{"compound": "hydrogen interstitial (H_i) in a-In-Ga-Zn-O with In:Ga:Zn = 2:1:1", "system": "independent structural model 7 with 171 atoms", "method": "DD-PBE0", "remark": "a learned potential made the glass; not checked against measurements", "(+1/-1) CTL below the CBM (minimum-energy site for each charge, hydridic H only at -1) [eV]": -0.53, "EC − ε(+1/-1) with each charge state at its lowest-energy site [eV]": -0.16}
{"compound": "a-SiCN:H (39 at.% H, Si36N22C28H54)", "system": "reaction Si-N + H2 → Si-H + H-N of one molecule with one Si-N bond, one typical 1.78 Å Si–N bond, bonded neighbours: 3 N and 1 C for the target Si, 3 Si for the outgoing N, whose back-bonds lie at 120° and 125° to the bond", "method": "r²SCAN on r²SCAN+rVV10 geometries", "remark": "the same calculation in r2SCAN+rVV10 missed its lab check on reaction energies; the glass is a bond-switching model", "ΔE_rxn (vs. free molecule + empty glass, negative = favourable) [eV]": 1.09}
{"compound": "CsCl-type BeCu", "system": "DFT-r2SCAN optimised crystal structure", "method": "PBEsol + Boltzmann transport with a constant mean free path", "remark": "the same calculation in r2SCAN missed its lab check", "effective carrier density derived from the magnitude of the averaged Hall coefficient at 295 K [×10²² cm⁻³]": 13.8, "295 K Hall mobility per nm of MFP [cm²/Vs]": 0.710}
{"compound": "SiGe (F-43m) with 6.25% of the Ge atoms replaced by Sb (1.5×10²¹ cm⁻³)", "system": "non-SOC calculation, ordered alloy host at its undoped r2SCAN lattice constants, periodic neutral impurity array", "method": "DFT-r2SCAN", "remark": "not checked against measurements", "shift of the valence band maximum on doping, referenced to the host atomic cores [eV]": -0.083, "unfolded spectral weight of the valence band maximum [%]": 99, "Sb share of the VB edge [%]": 4.9, "ΔE_CBM (doped minus undoped, host cores aligned) [eV]": -0.104, "fraction of spectral weight preserved at the conduction band edge [%]": 98, "percentage contribution of antimony to the conduction band minimum (CBM) [%]": 7.8}
{"compound": "N (interstitial) at a grain boundary in NiAl (CsCl prototype, symmetric tilt, Σ5 (310)[001])", "system": "3.86 solute atoms/nm²", "method": "r²SCAN + Landauer transport", "remark": "this method missed its lab check on pure metals' clean boundaries; the solute changed the boundary's structure", "solute-induced increase in specific grain boundary resistance [fΩ m²]": 0.354, "resistance-area product [fΩ m²]": 0.928, "average electron reflection coefficient [%]": 48.1, "ballistic Landauer conductance per unit area [×10¹⁵ S/m²]": 0.5187}
{"compound": "gas-phase reaction [Ba(OH)2]2 → 2 Ba(OH)2", "method": "a collision-limit estimate on ωB97M-V//PBE0-D3(BJ)", "remark": "not checked against measurements", "log10(k∞,max/s⁻¹) at 200 °C": -6.3, "log10(k∞,max/s⁻¹) at 300 °C": -2.2, "log10(k∞,max/s⁻¹) at 400 °C": 0.7}
{"compound": "the gas-phase dissociation MoCl3(NCMe) → MoCl3 + MeCN", "system": "NCMe: acetonitrile", "method": "B2GP-PLYP-D3(BJ)//ωB97X-D3(BJ)", "remark": "not checked against measurements", "D_0 [eV]": 0.82}
{"compound": "wurtzite GaN", "space_group": "P63mc", "system": "interstitial O, net spin 1 μB at charge -1 and 0 μB at charge -2, in a metastable form at charge -2", "method": "DFT-r2SCAN", "remark": "one charge is never the lowest (negative U)", "mass-weighted atomic displacement between the relaxed -1 and -2 charge states [amu^½ Å]": 2.84, "max. atomic displacement, -1/-2 [angstrom]": 0.42}
{"compound": "solid Al(C2H6Te)Br3 (C2H6Te has SMILES C[Te]C)", "system": "molecular crystal, space group Pbcm, 4 formula units per primitive cell", "method": "r²SCAN-D4//rev-vdW-DF2", "remark": "the same calculation in rev-vdW-DF2 missed its lab check on differences between like compounds", "static energy of sublimation ΔE_sub, phonons and molecular vibrations excluded [kJ mol⁻¹]": 97.2, "ΔH_sub(298 K) [kJ mol⁻¹]": 92.1, "static sublimation energy (D4 dispersion term only) [kJ mol⁻¹]": 45.3}
{"compound": "ZnMe2 adsorbed on fluorinated bixbyite In2O3(111), with 10.1 F per nm²", "system": "coverage 0.56 per nm², intact", "method": "RPBE-D3//r²SCAN+rVV10", "remark": "not checked against measurements; its spin isn't that in which it was relaxed; the gap nearly closes, so it's sensitive to the cell and method; one of several forms of this termination; at best metastable, as a reacted form is lower in r2SCAN+rVV10", "energy of adsorption, negative when adsorption is favorable [eV]": -0.77}
{"compound": "the gas-phase protolysis TaCl5 + N2H4 → Ta(NH2NH)Cl4 + HCl", "method": "r²SCAN-D4//ωB97X-D3(BJ)", "remark": "the same calculation in ωB97M-V missed its lab check on activation energies", "H(TS) − ΣH(isolated starting reactants) at 298 K for step 2 of 2 on the singlet path [kJ mol⁻¹]": -42.4}
{"compound": "AlF adsorbed on Al-terminated Al3Ti(110)", "method": "detailed balance with unit sticking on RPBE//rev-vdW-DF2", "remark": "the same calculation in rev-vdW-DF2 missed its lab check on binding energies", "log10 of the rate constant for desorption in s⁻¹ at 200 °C": -1.4, "log10 of the rate constant for desorption in s⁻¹ at 300 °C": 1.5, "log10 of the rate constant for desorption in s⁻¹ at 400 °C": 3.5}
{"compound": "w-AlN:Gd with Gd at 25% of cation sites", "system": "zero stress, single Al36Gd12N48 SQS, monodomain state", "method": "DFT-r2SCAN", "remark": "not checked against measurements", "e33 [C m⁻²]": 1.64, "e31 [C m⁻²]": -0.69, "e15 [C m⁻²]": -0.42, "thin-film piezoelectric stress constant e31,f (clamped) [C m⁻²]": -1.38}
{"compound": "cubic indium phosphide", "space_group": "F-43m", "system": "Ru_In center, defect charge +1, carrier-phonon scattering not included", "method": "HSE06 (partly with r²SCAN force constants) + T-matrix and Boltzmann transport", "remark": "the same calculation in r2SCAN missed its lab check on dopants that give free carriers; the defect's scattering is probably a little low; from a small supercell, whose images affect the defect strongly", "phonon thermal conductivity at 300 K and a defect density of 1 × 10¹⁷ cm⁻³ [W m-1 K-1]": 71.6, "kL (300 K, defect conc. 1e18 cm⁻³) [W m-1 K-1]": 70.7, "κph (T = 300 K, n_def = 1 × 10¹⁹ cm⁻³) [W m-1 K-1]": 63.5, "lattice heat conductivity for 1 × 10²⁰ defects per cubic centimetre at 300 K [W m-1 K-1]": 39.1, "lattice thermal conductivity at 300 K for a defect concentration of 1 × 10²¹ cm⁻³ [W m-1 K-1]": 18.1}
{"compound": "gas-phase reaction Mo(CO)5(PH3) → Mo(CO)4(PH3) + CO", "method": "ωB97M-V//PBE0-D3(BJ)", "remark": "this method missed its lab check", "BDE at 298 K [kJ mol⁻¹]": 156.1, "reaction free energy at 298 K and 1 bar [kJ mol⁻¹]": 115, "reaction free energy at 500 K and 1 bar [kJ mol⁻¹]": 86, "reaction free energy at 700 K and 1 bar [kJ mol⁻¹]": 56}
{"compound": "amorphous Ga-Zn oxide (Ga:Zn = 1:5)", "system": "Zn atom (with a share of the trapped electrons; neighbours O at 1.92 and 2.00 Å; nearest metal Ga at 2.34 Å; 4.21 Å from the defect) at an O vacancy holding one H (charge -1; as H on metal; the missing O was bonded to 2 Ga and 1 Zn; nearest metals Ga at 1.7 Å, Zn at 1.8 Å, Ga at 2.5 Å, Zn at 3.1 Å and Zn at 3.3 Å)", "method": "LAK on r²SCAN geometries", "remark": "such values missed their lab check; a learned potential made the glass; metals trap two of the electrons, and in HSE06 such forms are almost never as stable as charge +1", "⁶⁷Zn quadrupole coupling constant (C_Q) [MHz]": 47.4, "η (EFG)": 0.32}
{"compound": "bare wurtzite ZnO(10-10)", "system": "N atom (in C9H24HfN3; bonded to 2 C and Hf) of the adsorbed product of the step Hf(NEtMe)4 → Hf(NEtMe)3* + NEtMe*, coverage 0.75 per nm²", "method": "r²SCAN on r²SCAN+rVV10 geometries", "remark": "the product may have lower forms", "ground-state q_Bader(N) [e]": -1.31, "final-state partial charge on N from Bader analysis, including the charge of the core hole [e]": -1.21, "adsorbate Bader electron gain in the core-hole state (overstates charge transfer)": 0.26}
{"compound": "one added water molecule (whole or as two hydroxyls) in amorphous In-Zn oxide (In:Zn = 5:1)", "system": "at a site beside a void where it rests at charge 0 as two hydroxyls, with O bonded to Zn at 2.01 Å, Zn at 2.06 Å, In at 2.16 Å, and O bonded to In at 2.25 Å, In at 2.27 Å, In at 2.28 Å, Fermi level at the conduction band minimum, against water vapour", "method": "DFT-HSE06", "remark": "a learned potential made the glass; not checked against measurements, and a related check on crystals missed; without dispersion; one site in one model; includes a lasting rearrangement of the glass", "ΔEf (charge 0) [eV]": -1.29}
{"compound": "anatase TiO2 supercell of 8 formula units with 1 Be and 2 Ta substituting for Ti", "system": "stress-free, lowest-energy arrangement identified", "method": "DFT-PBEsol", "remark": "the same calculation in r2SCAN+rVV10 missed its lab check; the rutile cell is partly reconstructed; these methods wrongly put other TiO2 phases below rutile", "energy relative to rutile [meV per formula unit]": 23.6}
{"compound": "gas-phase dissociative ionization e⁻ + Rh(acac)(C2H4)2 → Rh(C2H4)2 + acac⁺ (rearranged) + 2 e⁻", "system": "acac: acetylacetonato", "method": "PBE0-D3(BJ)//ωB97X-D3(BJ)", "remark": "not checked against measurements", "thermochemical reaction threshold ΔE(0 K) [eV]": 11.99}
{"compound": "C at the (11-23)[1-100] symmetric tilt grain boundary in hcp Ru", "system": "interstitial occupancy, solute areal density of 1.21×10¹⁴ cm⁻²", "method": "DFT-r2SCAN", "shortest C-Ru contact [angstrom]": 1.98, "Bader-analysis charge state of the carbon solute (negative = electrons gained) [e]": -0.81, "Δδn (normal expansion, relative to clean GB) [angstrom]": 0.06}
{"compound": "gaseous CF2CCHCCF", "method": "PBE0-D3(BJ)", "nearest-neighbor C-F distance [angstrom]": 1.270, "d_max(C-F) [angstrom]": 1.32, "shortest C-C distance [angstrom]": 1.200, "longest C-C bond length [angstrom]": 1.42, "C–H distance [angstrom]": 1.09}
{"compound": "Sb in place of one Ir atom 1.8 Å below the Ir(100) surface", "method": "RPBE on rescaled rev-vdW-DF2 geometries", "remark": "the same calculation in rev-vdW-DF2 missed its lab check on pure metals; the real surface reconstructs, unlike this one; metastable, as the impurity lies over 1 eV lower away from the site", "E_form(Sb_Ir) with respect to SbH3(g) − 3/2 H2(g) and solid Ir [eV]": 0.23, "segregation energy relative to the equivalent site 3.8 Å below the surface (negative if this site is favored) [eV]": -0.07}
{"compound": "diamond cubic silicon", "system": "O_i-V_Si pair, spin-polarized, total moment 0 μB at charge state 0 and 1 μB at charge state -1", "method": "DFT-HSE06", "remark": "such energies were too low in their lab check", "vertical emission energy for radiative electron capture at charge state 0 [eV]": 0.09, "vertical optical ionization energy, electron to the conduction band, initial charge state -1 [eV]": 0.41, "vertical PL energy, valence band hole captured by the defect at q = -1 [eV]": 0.73, "vertical photoionization energy for hole emission from charge state 0 [eV]": 1.05}
{"compound": "an extra La atom in amorphous InGaZnO4", "system": "charge +3, mean over cells", "method": "DD-PBE0 on r²SCAN geometries", "remark": "not checked against measurements; a learned potential made the glass; a lower path may be missing", "barrier for 10 Å migration out of its deepest site [eV]": 3.81}
{"compound": "intermediate in the aqueous oxidation of the Si-Si bond of Si(SiH3)(PH2)(OH)-SiH3 (a cluster model of silicon with phosphorus) by H2O2", "system": "3 further explicit waters, etchant at 1 mol/L, multistep oxidation; at this point: adduct", "method": "ωB97M-V/SMD//B3LYP-D4", "Wiberg bond index (WBI) for the Si-Si bond to the departing group": 0.79, "IAO net charge q(Si) of the central atom [e]": 0.78, "charge of the departing Si atom in the intrinsic atomic orbital basis [e]": 0.27}
{"compound": "atomic C adsorbed on Co/Si-terminated CoSi2(110)", "method": "r²SCAN+rVV10//rev-vdW-DF2", "remark": "the same calculation in rev-vdW-DF2 missed its lab check", "ΔE_form (ref. CH4(g) and H2(g)) [eV]": 2.24}
{"compound": "an isolated pair of neutral B and N atoms", "system": "lowest electronic state found, classical scattering by the repulsive part of the potential, by centre-of-mass energy", "method": "scalar-relativistic Hartree-Fock", "remark": "not checked against measurements", "diffusion cross section at 100 eV [Å²]": 1.14, "diffusion cross section at 300 eV [Å²]": 0.507, "diffusion cross section at 1000 eV [Å²]": 0.176, "diffusion cross section at 3000 eV [Å²]": 0.0552}
{"compound": "orthorhombic Ni3La2", "space_group": "Cmce", "system": "at the r2SCAN equilibrium geometry, lattice constants ordered a < c < b", "method": "PBEsol + Boltzmann transport with a constant relaxation time", "remark": "the same calculation in r2SCAN missed its lab check on Hall coefficients for a constant mean free path; the mean Hall coefficient's sign depends on the scattering that is assumed", "weak-field ordinary Hall coefficient at 295 K with the magnetic field along the a axis [×10⁻¹⁰ m³/C]": 1.91, "weak-field ordinary Hall coefficient at 295 K with the magnetic field along the b axis [×10⁻¹⁰ m³/C]": 4.15, "low-field ordinary Hall coeff. (295 K, B ∥ c, n-type negative) [×10⁻¹⁰ m³/C]": -0.774, "direction-averaged initial slope dρ_H/dB of the ordinary Hall resistivity at 295 K (negative if electron-like) [×10⁻¹⁰ m³/C]": 1.76}
{"compound": "the transition state for diffusion of H into the Al-terminated γ-TiAl(110) surface", "system": "indices of the four-atom cell, 1.5 H atoms/nm², between its most stable site up to 2.15 Å deep and that 2.15 to 4.3 Å deep", "method": "rev-vdW-DF2", "maximum host-atom displacement [angstrom]": 0.15, "host deformation energy [eV]": 0.14}
{"compound": "amorphous InGaO_x (In/Ga = 1/1)", "system": "O atom (bonded to 1 In and 2 Ga; 2.54 Å from the defect) at an O vacancy holding one H (charge +1; as H on metal; the missing O was bonded to 1 In and 2 Ga; nearest metals Ga at 1.7 Å, In at 2.2 Å, Ga at 2.8 Å, In at 3.4 Å and Ga at 3.6 Å)", "method": "DFT-r2SCAN", "remark": "not checked against measurements; a learned potential made the glass; includes a lasting rearrangement of the glass; without the cell's charged background, about 0.2 eV higher per unit of positive charge; with the core hole its sign may differ", "O 1s binding energy shift without final-state effects, relative to the O average in the defect-free film [eV]": 0.49, "O 1s binding energy shift in the initial-state approximation, relative to the same atom without the defect [eV]": 0.04}
{"compound": "Cl at the 52.2° Σ75 (3 -4 0)/(2 -11 10) asymmetric GB in bcc Mo", "system": "lowest-lying configuration found, 1.34 solute atoms nm⁻²", "method": "r²SCAN + Landauer transport", "remark": "this method missed its lab check on pure metals' clean boundaries; the solute changed the boundary's structure; a lower structure may exist", "solute-induced increase in specific grain boundary resistance [fΩ m²]": 0.050, "resistance-area product [fΩ m²]": 0.995, "average electron reflection coefficient, incident from the (3 -4 0) grain [%]": 54.3, "average electron reflection coefficient, incident from the (2 -11 10) grain [%]": 53.6, "ballistic Landauer conductance per unit area [×10¹⁵ S/m²]": 0.5424}